First-principles data

r2SCAN+rVV10 predicts that the (213) surface of Ag2CdGeTe4 in I-4 (remark: may be polar) has a surface energy of 0.46 J/m².
r2SCAN predicts that the (001) surface of Pt2Sn in I4/mmm has a surface energy of 1.16 J/m².
r2SCAN predicts that the (01-15) surface of Hf2ZrFe9 in R-3m has a surface energy of 2.58 J/m².
r2SCAN predicts that the (001) surface of Na7Sr8Mn8FeH48 in P1 (remark: may be polar) has a surface energy of 0.39 J/m².
r2SCAN predicts that Heusler Cu2ZrIn (110) has a surface energy of 1.58 J/m².
r2SCAN predicts that Mg3RhSn (041) in #63 has a surface energy of 0.99 J/m².
r2SCAN predicts that TiGe (100) in #198 has a surface energy of 0.85 J/m².
r2SCAN predicts that Pd5B2 (311) in #15 has a surface energy of 1.63 J/m².
r2SCAN predicts that TiZn8Si7Sb16 (121) in #82 (remark: may be polar) has a surface energy of 0.71 J/m².
r2SCAN predicts that L21 ScCu2Al (110) has a surface energy of 1.60 J/m².
r2SCAN gives Cd11Pt(CN2)12 (33-1) in #12 a surface energy of 0.36 J/m².
r2SCAN predicts that the (110) surface of TiFe in Pm-3m (no spin) has a surface energy of 2.95 J/m².
r2SCAN predicts that Cs16Hg7ZnI8Br24 (100) in #8 has a surface energy of 0.09 J/m².
r2SCAN gives the (101) surface of Al2GeSe in I-42d (remark: may be polar) a surface energy of 0.87 J/m².
r2SCAN gives the (100) surface of Zn2SnS4 in I-42m a surface energy of 0.43 J/m².
PBEsol predicts that the (10-14) surface of SrCu4As2 in R-3m has a surface energy of 0.85 J/m².